Calculated properties

PBEsol+DMFT predicts that tetragonal Cu2Co8In5Ga (I4/mmm) has a largest long-lived d-shell local moment in the paramagnetic state of 0.722 Bohr magnetons, a largest instantaneous d-shell moment m_inst of 1.541 Bohr magnetons and a m*/m_band of 2.291.
In the lab, PbO (phase not stated) shows a density of 9.53 g/cm³ (specific gravity; yellow lead oxide, sold as litharge). r2SCAN meta-GGA predicts that cubic lead(II) oxide (PbO) (Fm-3m) has a theoretical density of 10.43 g cm⁻³, an average nearest-neighbor distance ⟨dNN⟩ of 2.610 Å, a lattice parameter a of 5.219 Å and a mean distance d_avg of the 6 nearest atoms from the Pb site of 2.610 Å.
r2SCAN meta-GGA predicts that tetragonal Cr7Al (I4/mmm) (remark: doubtful: the cells may be in different spin or electronic states, so their differences needn't come from the stated change) has a formation energy from the elements of 0.22 eV atom⁻¹.
r2SCAN meta-GGA predicts that tetragonal HfZrTiSiS8 (I-4) has a formation energy from the elements of -1.28 eV atom⁻¹.
TASK predicts that triclinic Cs2NaLi2Br5 (P1) (uniaxial [100] strain of +3%) has a harmonic mean of the directional hole effective masses of 2.493 m_e.
r2SCAN+rVV10 gives alpha-tetrathiafulvalene (C6H4S4) (P21/c) (1.5 GPa) a calculated energy band gap of 1.19 eV.
r2SCAN meta-GGA predicts that rhombohedral Na4ZnP2 (R-3m) has a formation energy from the elements of -0.51 eV atom⁻¹.
HSE06 hybrid DFT predicts that CsAuO (I4/mmm) has a calculated energy band gap of 2.48 eV.
DFT (PBEsol) predicts that triclinic As2SnTeSe4 (P1) has a formation energy from the elements of -0.07 eV atom⁻¹.
r2SCAN meta-GGA gives triclinic CuAgAl2S2Te2 (P1) (P1 ordered phase, 58% dissimilar pairs) an atomic volume of 24.1 A^3/atom.
GFN1-xTB (tight binding) gives WSe3 (Pm-3m) a mean density of states in a window of roughly ±0.2 eV centred on EF of 0.664 states/eV per atom, a Fermi-surface average of vF of 2.992 10⁵ m/s and an energy relative to the P4/mbm phase of 60.07 meV atom⁻¹.
HSE06 hybrid DFT predicts that rhombohedral PbIn2SnO6 (R-3) (3 GPa) has a calculated energy band gap of 3.05 eV.